DFT results

monoclinic C10H8Br4N2Pt (Pc) / HSE06 / theoretical E_g^dir: 3.11 eV / theoretical band gap including spin-orbit coupling: 2.98 eV / theoretical smallest direct gap including spin–orbit coupling (SOC): 3.07 eV
triclinic C13H16ClN5O3PtS (P-1) / r2SCAN+rVV10 / theoretical E_g^dir: 3.45 eV / theoretical band gap including spin-orbit coupling: 3.28 eV
rhombohedral MgAl2Se4 (R-3m) / GW (G₀W₀@r2SCAN) / theoretical E_g^dir: 2.87 eV / quasiparticle renormalization factor Z at the VBM: 0.79 / quasi-particle pole strength at the conduction band bottom: 0.81 / theoretical band gap including spin-orbit coupling: 2.74 eV / theoretical smallest direct gap including spin–orbit coupling (SOC): 2.74 eV
monoclinic TlBaClF4 (C2/m) / HSE06 / theoretical E_g^dir: 4.50 eV / theoretical band gap including spin-orbit coupling: 4.51 eV / theoretical smallest direct gap including spin–orbit coupling (SOC): 4.51 eV